{"formula": "Mg2NdSi2", "sg": "No. 123", "xc": "PBEsol", "magnetic moment per atom [Bohr magnetons per atom]": 0.68}
{"formula": "NiPd5(1 1 0)", "sg": "No. 123", "case": "5.8 Å thin film", "xc": "r2SCAN", "magnetic moment per atom [Bohr magnetons per atom]": 0.49}
{"formula": "IrTe6V2(1 0 0)", "sg": "No. 12", "case": "9.6 Å thin film", "xc": "r2SCAN", "magnetic moment per atom [Bohr magnetons per atom]": 0.39}
{"formula": "SrNi2ZnF8", "sg": "Cmmm", "case": "(010) surface, 10.5 Å film", "xc": "r2SCAN+rVV10", "magnetic moment per atom [Bohr magnetons per atom]": 0.33}
{"formula": "Y3Co2Ni", "sg": "P4/mmm", "case": "(110) surface, 7.0 Å film", "xc": "r2SCAN", "magnetic moment per atom [Bohr magnetons per atom]": 0.21}
{"formula": "VIrCoAl", "sg": "F-43m", "xc": "MS0", "magnetic moment per atom [Bohr magnetons per atom]": 0.50}
{"formula": "FeZn2", "sg": "Cmcm", "case": "(001) surface, 10.5 Å film", "xc": "r2SCAN+rVV10", "magnetic moment per atom [Bohr magnetons per atom]": 0.89}
{"formula": "Al2Co2Ti(1 0 0)", "sg": "No. 107", "case": "11.2 Å thin film", "xc": "r2SCAN", "magnetic moment per atom [Bohr magnetons per atom]": 0.48}